r2SCAN+rVV10 run on Y4MgS2 (Cmcm) finished: bulk modulus −V(∂P/∂V) = 63.8 GPa
r²SCAN run on AuGe₂LaNi (I4̄m2) finished: density of states at the Fermi energy including spin-orbit interaction = 0.44 per eV per atom
r²SCAN run on zinc chromate (ZnCrO₄) (P2₁/c) finished: rigidity modulus = 24.0 GPa, modulus of elasticity in tension = 61.7 GPa, Poisson's ratio = 0.28, crystal density = 3.94 g/cm3, bulk modulus −V(∂P/∂V) = 37.0 GPa, AU = 2.3
r²SCAN run on CaMg₅ (P6/mmm) finished: Vzz at the Ca nucleus = 0.99 ×10²¹ V/m², calcium electric field gradient (EFG) asymmetry parameter = 0.00, Ca quadrupolar coupling magnitude = 0.977 MHz, maximum calcium nuclear quadrupole resonance (NQR) frequency = 0.209 MHz
r2SCAN + spin-orbit coupling run on CoPY (P6₃/mmc) finished: orbital moment per Co atom (M ∥ c) = 0.044 μB, Co orbital magnetic moment (spin quantization axis along a) = 0.051 μB
r²SCAN run on Al₄Ga₂Zn (P2₁/m) finished: Im ε_inter at ħω = 0.5 eV = 274, Im ε_inter at ħω = 0.75 eV = 139, Im ε_inter at ħω = 1 eV = 84, Im ε_inter at ħω = 1.25 eV = 55, Im ε_inter at ħω = 1.5 eV = 35, Im ε_inter at ħω = 2 eV = 17
HSE run on C3H7ClFN (P21/c) finished: computed direct gap Eg^dir = 6.97 eV, computed band gap with SOC = 6.95 eV
r²SCAN run on Ge₃MgPt₄Sr₂ (P4̄m2) finished: spectral reflectance R(λ) at 450 nm = 47 %, spectral reflectance R(λ) at 550 nm = 51 %, spectral reflectance R(λ) at 633 nm = 57 %, spectral reflectance R(λ) at 650 nm = 58 %
r²SCAN run on Mg8PtIn2 (Immm) finished: Im ε_inter at ħω = 3 eV = 9.9, Im ε_inter at ħω = 5 eV = 2.6
r²SCAN run on Zr2Ni (Pnma) finished: average volume of zirconium atoms by Bader partitioning = 17.0 Å3, average volume of nickel atoms by Bader partitioning = 23.1 Å3
r2SCAN shifted to the HSE06 gap run on CsPa(AsO4)2 (P-3m1) finished: n⊥c (λ = 589 nm) = 1.66, refractive index n in the crystallographic c direction at λ = 589 nm = 1.71
r²SCAN run on AuSiYb (Imm2) finished: rigidity modulus = 52.9 GPa, modulus of elasticity in tension = 134 GPa, Poisson's ratio = 0.26, crystal density = 11.3 g/cm3, bulk modulus −V(∂P/∂V) = 92.8 GPa, AU = 0.24
r²SCAN run on CaZn2N2 (P-3m1) finished: valence-band hole effective mass within the ab plane = 0.58 mₑ, hole effective mass along the c axis = 1.6 mₑ
r²SCAN run on Sr2Sn3O8 (C2/m) finished: average volume of strontium atoms by Bader partitioning = 18.1 Å3, average volume of tin atoms by Bader partitioning = 10.3 Å3, average volume of oxygen atoms by Bader partitioning = 15.9 Å3
r²SCAN run on ε-Cu₃Sn (Pmmn), 119Sn Mössbauer spectrum finished: Sn isomer shift relative to CaSnO₃ or SnO₂ = 1.60 mm/s, quadrupole splitting ΔEQ of Sn = 0.14 mm/s, Vzz at the Sn nucleus = -1.64 ×10²¹ V/m², tin electric field gradient (EFG) asymmetry parameter = 0.30
HSE run on Al₁₂Ca₁₄O₃₅Zn₄ (F23) finished: computed energy band gap = 0.40 eV